DFT results

1. rhombohedral perovskite lanthanum aluminate, N_O, net spin moment: 1 μB for charge 0, 0 μB for charge -1: DD-r2SCAN (remark: such values missed their lab check) emission linewidth at 0 K for electron capture by the 0 charge state 0.53 eV, photoluminescence linewidth at 0 K for recombination of a valence-band hole with the defect in charge state -1 0.50 eV
2. α-cristobalite SiO2(101) with 4.9 single silanols per nm², loss peak (mostly the O-H stretch of hydrogen-bonded OH bonded to Si) in the infrared difference spectrum (after less before, reacting groups only, field normal to the surface, 20 cm-1 line width) of the step Zr-O-H* + Hf(NMe2)4 → Zr-O-Hf(NMe2)3* + HNMe2 (earlier: ZrCl4 binds at O-H and loses Cl as HCl, then H2O replaces the grafted group's Cl with OH, releasing HCl (three times)), 1.6 nm² cell: r2SCAN+rVV10 (remark: such values missed their lab check in r2SCAN+rVV10; the product may have lower forms) harmonic frequency 3368 cm⁻¹
3. NH3* → NH2* + H* on Mo(110) already carrying 1.8 × 10¹⁴ CH2CHCHCH2/cm², simulation cell of 1.12 nm² in the surface plane: harmonic transition-state theory on rev-vdW-DF2 (remark: this method missed its lab check on clean surfaces' barriers; the layer has a lower arrangement that the search missed; any barrier to entering the layer is left out) log₁₀ of the reaction probability per gas-surface collision at 300 °C, without blocking by the layer -0.4
4. amorphous InGaO_x (In/Ga = 1/1), O atom (bonded to 3 Ga; 2.49 Å from the defect) at interstitial H (charge -1; as H on metal; nearest metals In at 1.8 Å, In at 2.2 Å, In at 2.5 Å, Ga at 3.0 Å and Ga at 3.2 Å): DFT (r2SCAN) (remark: such values missed their lab check; a learned potential made the glass; usually not the lowest form at this charge) oxygen-17 quadrupolar coupling C_Q 6.14 MHz, EFG asymmetry parameter η 0.36